Simulation summary

Crystal & System & Functional & Remark & E_slab+ads − E_slab − E_ads,free [eV] \\
\hline
trimethyl(pyrrolidino)silane adsorbed on hydroxylated α-Al2O3(0001), with 15.3 bridging OH per nm² & molecularly adsorbed at 0.73 per nm² & RPBE-D3//r²SCAN+rVV10 & not checked against measurements & -0.95 \\